Calculated properties

Within WC, sodium palladium platinum selenide (Na<sub>4</sub>PdPtSe<sub>4</sub>) (Cm) (remark: doubtful: it includes the strain energy of another functional's geometry) is found to have an E<sub>f</sub> of -0.8 eV per atom. ordered Sn<sub>0.5</sub>Ge<sub>0.5</sub>S<sub>0.75</sub>Se<sub>0.25</sub> (Cm) ((001) in-plane biaxial strain of +2%) was studied in DFT-PBEsol, where its unit-cell edge length a equals 13.56 angstrom, its b-axis length equals 4.028 angstrom, its c equals 6.816 angstrom, its calculated density equals 5.038 g/cm3, its mean NN distance equals 2.608 angstrom and its shortest Ge–X distance (X in the first shell) equals 2.461 angstrom. As measured, unstrained HfS2 (P-3m1) has a band gap of 1.9 eV. hafnium disulfide (R-3m) (under uniaxial strain of +1% in the [0001] direction, other dimensions fixed) was studied in DFT (LDA), where its theoretical band gap equals 0.6 eV. In2Ag2SnSb (P4mm) was studied in MACE-MPA-0 (machine-learned potential), where its single-crystal elastic constant C11 equals 57.23 GPa, its single-crystal elastic constant C12 equals 35.27 GPa, its single-crystal elastic constant C13 equals 39.89 GPa, its single-crystal elastic constant C33 equals 57.84 GPa and its single-crystal elastic constant C44 equals 0.06 GPa. Within PET-OMat-S+D3(BJ) (machine-learned potential), magnesium aluminum telluride (MgAl<sub>2</sub>Te<sub>4</sub>) (R-3m) is found to have an atomic volume of 30 Å^3/atom. Within DFT-HSE06, Cs<sub>2</sub>RbPF<sub>6</sub> (Fm-3m) is found to have a theoretical smallest valence-to-conduction band gap at the same k-point of 5.199 eV, a harmonic average of the effective mass of holes over crystal directions of 1.840 m0, a Voigt–Reuss–Hill shear modulus of 11.89 GPa, a Young's modulus E in the Hill approximation of 31.70 GPa, a single-crystal elastic constant C11 of 59.11 GPa and a single-crystal elastic constant C12 of 17.92 GPa. Within mBJ, elpasolite Rb2NaAlF6 (Fm-3m) is found to have an average electron effective mass of 0.58 m0. Within TPSS, scandium yttrium gallium oxide (Sc<sub>6</sub>YGaO<sub>12</sub>) (R-3) is found to have a theoretical smallest valence-to-conduction band gap at the same k-point of 4.642 eV. Within SOGGA11, orthorhombic NiGe (Pnma) is found to have an electronic density of states near the Fermi level (within about 0.2 eV) of 0.377 states/eV per atom. Within PBEsol+D3, ordered AlAs<sub>0.4</sub>Sb<sub>0.6</sub> (I-4m2) is found to have an average electron effective mass of 0.14 m0. barium bromide (BaBr<sub>3</sub>) (P-1) was studied in DFT-PBEsol, where its lowest zone-center optical phonon frequency (negative if imaginary) equals 42.26 cm^-1, its orientationally averaged electronic relative permittivity ε<sub>r</sub>,∞ equals 3.979 and its n<sub>∞</sub> (orientational average) equals 1.995. Within r²SCAN+D4, SbAsP<sub>6</sub> (R3) is found to have an E<sub>f</sub> of 0.1 eV per atom.